Simulation summary

- Mg2GeO4 in Fd-3m, (110) surface, ending in half a plane of MgO2 over MgGeO2: r2SCAN occupied surface-state energy relative to the VBM 1.60 eV, unoccupied surface-state position below the conduction band edge 0.31 eV, direction-averaged surface stress (tensile positive) -1.5 N/m
- lithium strontium phosphide LiSrP in P63/mmc, hexagonal, (0001) surface plane, top layer half a layer of LiP, then Sr: r2SCAN occupied surface-state energy relative to the VBM 0.14 eV, unoccupied surface-state position below the conduction band edge 0.45 eV, direction-averaged surface stress (tensile positive) 0.1 N/m
- niobium vanadium oxide NbVO5 in Pnma, orthorhombic, (100) surface plane, top layer O, then V: r2SCAN occupied surface-state energy relative to the VBM 0.14 eV, direction-averaged surface stress (tensile positive) -0.2 N/m
- SrMnSbF(101) slab in P4/nmm, tetragonal, top layer Sr, then MnF: r2SCAN occupied surface-state energy relative to the VBM 0.13 eV, direction-averaged surface stress (tensile positive) -0.2 N/m